When the (10-11) surface of trigonal Te (P3221) (8.5 Å film) is calculated with PBE (remark: doubtful: it includes the strain energy of another functional's geometry), the surface energy is 0.33 J/m2.
We ran PBE on the (11-20) surface of ScVC2 (R-3m) (4.6 Å film) and found that its density of states within about 0.2 eV of the Fermi level is 0.576 states/eV per atom.
We ran PBE on Zn3SSeTe (No. 156) and found that its calculated widest gap near the Fermi level is 0.305 eV and its calculated gap between filled and empty levels is 0.305 eV.
We ran PBE on Al replacing Cd (Al(Cd)) in lead cadmium telluride (PbCdTe2) (No. 166) (25% Al-doped) and found that its density of states within about 0.4 eV of the Fermi level is 0.201 states/eV per atom.